Simulation summary

Within DFT (PBEsol), a (112)-oriented ScBa$_4$O$_4$ surface [I4/m, No. 87] is found to have a γ$_{surf}$ of 0.45 J m-2.

Within r2SCAN+rVV10, the (102) surface of Be3P2Se2 [I41/amd] (remark: may be polar) is found to have a γ$_{surf}$ of 1.03 J m-2.

Within r2SCAN meta-GGA, the (01-15) surface of CaInO2 [R-3m] (remark: perhaps lowered by a distortion) is found to have a γ$_{surf}$ of 0.04 J m-2.

a (100)-oriented cubic titanium pyrophosphate surface [Pa$\bar{3}$, No. 205] was studied in r2SCAN meta-GGA, where its γ$_{surf}$ equals 0.77 J m-2.

Within r2SCAN+rVV10, a (11$\bar{2}$)-oriented TiMgCs$_2$Te$_4$ surface [C2/c, No. 15] is found to have a γ$_{surf}$ of 0.24 J m-2.

Within r2SCAN+U, a (010)-oriented V$_4$BaO$_{11}$ surface [Cmc2$_1$, No. 36] (remark: perhaps lowered by a distortion) is found to have a γ$_{surf}$ of 0.12 J m-2.

a (100)-oriented Sb$_4$O$_4$BrF$_3$ surface [P$\bar{1}$, No. 2] was studied in r2SCAN+rVV10, where its γ$_{surf}$ equals 0.12 J m-2.

a (001)-oriented Ge$_5$P$_{12}$S$_5$ surface [Pm, No. 6] was studied in r2SCAN+rVV10, where its γ$_{surf}$ equals 0.19 J m-2.